vdW-DF2 gives Zn4SSeTe2 (C2/m) an enthalpy of formation of -0.37 eV atom⁻¹.
r²SCAN predicts that PbBiSbB2O7 (R3) has an enthalpy of formation of -1.85 eV atom⁻¹.
HSE predicts that Pb3Hg5S7Se (P3m1) (remark: doubtful: it includes the strain energy of another functional's geometry) has an enthalpy of formation of -0.27 eV atom⁻¹.
GGA-PBEsol gives Mg5ZnS4Te2 (P3m1) an enthalpy of formation of -1.05 eV atom⁻¹.
RPA@PBEsol predicts that WCo2Al (Fm-3m) (remark: doubtful: it includes the strain energy of another functional's geometry) has an enthalpy of formation of -0.10 eV atom⁻¹.
LDA gives half-Heusler UPtSn an enthalpy of formation of -0.34 eV atom⁻¹.
GGA-PBEsol gives NiPt2PdSi4 (Pm) an enthalpy of formation of -0.68 eV atom⁻¹.
optPBE-vdW predicts that MoRu3NiSi7 (Pmm2) has an enthalpy of formation of -0.17 eV atom⁻¹.